{"compound": "CoPtNi₂Si₅", "space_group": "P3m1, No. 156", "method": "HSE06 hybrid DFT", "computed bandgap [eV]": 0.00}
{"compound": "Cu₉Al₂In", "space_group": "Immm, No. 71", "method": "HSEsol", "computed bandgap [eV]": 0.00}
{"compound": "KTlCl2", "space_group": "R3m", "system": "(11-20) surface, 8.7 Å film", "method": "HSE06 hybrid DFT", "computed bandgap [eV]": 4.86}
{"compound": "ordered AlP₀.₅As₀.₅", "space_group": "P2₁/m, No. 11", "method": "r2SCAN meta-GGA", "computed bandgap [eV]": 0.62}
{"compound": "NaSrBi", "space_group": "P6̄2m, No. 189", "method": "sX-LDA", "computed bandgap [eV]": 0.42}
{"compound": "Rb₂TeO₂F₄", "space_group": "C2/m, No. 12", "method": "vdW-DF3-opt1", "computed bandgap [eV]": 3.17}
{"compound": "MgZrNi₂ (010) surface", "space_group": "Amm2, No. 38", "system": "thickness t = 8.4 Å", "method": "HSE06 hybrid DFT", "computed bandgap [eV]": 0.00}
{"compound": "CsTiSeS₂", "space_group": "P1̄, No. 2", "method": "HSEsol", "computed bandgap [eV]": 1.66}
{"compound": "TiMo₂Al₂", "system": "thin (100)-oriented layer, film thickness ~10 Å, plane indexed on the ordered lattice", "method": "HISS", "computed bandgap [eV]": 0.00}
{"compound": "Fe₃CoNi₆", "space_group": "P2₁/m, No. 11", "method": "GGA-PBEsol", "computed bandgap [eV]": 0.00}
{"compound": "HfNiGe", "space_group": "F-43m", "system": "(110) surface, 8.2 Å film", "method": "r2SCAN meta-GGA", "computed bandgap [eV]": 0.18}
{"compound": "Bi3InTe6", "space_group": "Cmc21", "system": "(010) surface, 7.6 Å film", "method": "revTPSS", "computed bandgap [eV]": 0.88}
{"compound": "Ca₃Mg₂Al₇ (100) surface", "space_group": "C2/m, No. 12", "system": "thickness t = 9.2 Å", "method": "HSE06 hybrid DFT", "computed bandgap [eV]": 0.00}
{"compound": "potassium hexachloromanganate(IV)", "space_group": "Fm3̄m, No. 225", "method": "GW (G₀W₀@HSE06)", "computed bandgap [eV]": 3.54}
{"compound": "CaZn₂GaAl (100) surface", "space_group": "I4̄m2, No. 119", "system": "thickness t = 10.1 Å", "method": "HSE06 hybrid DFT", "computed bandgap [eV]": 0.00}
{"compound": "Si₂GeO₆", "space_group": "C2, No. 5", "method": "mBJ", "computed bandgap [eV]": 7.23}
{"compound": "ordered CoGa₀.₅Al₀.₅", "system": "thin (110)-oriented layer, thickness ~8 Å, In replacing the outermost Al atoms", "method": "HSEsol", "computed bandgap [eV]": 0.00}
{"compound": "Zn₂HgSe₃", "space_group": "P1, No. 1", "method": "GW (G₀W₀@r²SCAN)", "computed bandgap [eV]": 1.05}
{"compound": "La₅CoAu₂", "space_group": "Pbam, No. 55", "method": "r²SCAN+rVV10", "computed bandgap [eV]": 0.00}
{"compound": "Mg₂Y₃Sc", "system": "thin (101)-oriented layer, ~14 Å slab cut parallel to {301} of the tetragonal parent structure, with Ca occupying the outermost Mg sites", "method": "r2SCAN meta-GGA", "computed bandgap [eV]": 0.00}
{"compound": "PtCuAl (110) surface", "space_group": "F4̄3m, No. 216", "system": "thickness t = 6.1 Å", "method": "r2SCAN meta-GGA", "computed bandgap [eV]": 0.00}
{"compound": "Ca₄TeSF₄", "space_group": "Cmmm, No. 65", "method": "DD-PBE0", "computed bandgap [eV]": 3.80}
{"compound": "Fe₃PdPt₃Ni₂", "space_group": "Cm, No. 8", "method": "OFR2", "computed bandgap [eV]": 0.00}
{"compound": "Ra₂TeF₂ (100) surface", "space_group": "I4/mmm, No. 139", "system": "thickness t = 4.4 Å", "method": "HSE12s", "computed bandgap [eV]": 2.24}
{"compound": "Nb3As2P", "space_group": "Imm2", "system": "(010) surface, 10.2 Å film", "method": "HSE06 hybrid DFT", "computed bandgap [eV]": 0.00}
{"compound": "VCr₅", "space_group": "Cmmm, No. 65", "method": "HSE06 hybrid DFT", "computed bandgap [eV]": 0.00}
{"compound": "BaSrSnGe", "space_group": "C2", "method": "HSE06 hybrid DFT", "computed bandgap [eV]": 0.00}
{"compound": "HfZr2C3", "system": "(10-10) film, about 11 Å thick ({211} on the underlying cubic axes), with Si for the outermost C", "method": "HSE06 hybrid DFT", "computed bandgap [eV]": 0.00}
{"compound": "YCuSb2", "space_group": "P4/nmm", "method": "HSE06 hybrid DFT", "computed bandgap [eV]": 0.00}
{"compound": "GeBi₂Se₄", "space_group": "R3m, No. 160", "method": "r²SCAN+rVV10", "computed bandgap [eV]": 0.34}
{"compound": "ordered Sn₂HgSe₀.₅STe₁.₅", "space_group": "Pm, No. 6", "method": "PBE0-1/3", "computed bandgap [eV]": 1.66}
{"compound": "Ta₅W₆Mo (001) surface", "space_group": "Immm, No. 71", "system": "thickness t = 6.8 Å", "method": "HSEsol", "computed bandgap [eV]": 0.00}